formula	space group	method	bulk modulus [GPa]
TaGe	Pnma	r²SCAN	182
YNi4Zn8	I4/mmm	r²SCAN	126
Mg5ZnO6	C2/m	r²SCAN	171
ZrSe2S	P2_1/m	r2SCAN+rVV10	41
ZnTiN2	I-42d	r²SCAN	172
HfMnPt6	P4/mmm	r²SCAN	236
LaNbGe3	P6_3/mmc	r2SCAN+rVV10	112
PbSe2	I4/mcm	r²SCAN	51
InGaO2	R-3m	r²SCAN	156
YCoB5O10	P21/c	r2SCAN+U	163
Lu2CoAl3	P6_3/mmc	r²SCAN	97
BaMg4Pd2	P4_2/mnm	r²SCAN	51